Pt$_2$SnTiS$_8$ (P2/m), neutral S-on-Pt antisite defect (site 2 of 2), supercell size: 24 atoms
functional: DFT-HSE06
calculated E$_{LUMO}$ − E$_{HOMO}$: 0.042 eV

Ti$_2$CO (I4$_1$/amd)
functional: MACE-MPA-0 (machine-learned potential)
remark: without LO-TO splitting
ω$_{max}$(Γ): 677 cm^-1

YB (Cmcm), (100) surface, 3.5 Å thick
functional: HISS
work function: 2.77 eV

PbClBr (Pnma), (110) surface, 7.8 Å thick
functional: r²SCAN+SOC
remark: doubtful: it includes the strain energy of another functional's geometry
surface energy: 0.17 J m⁻²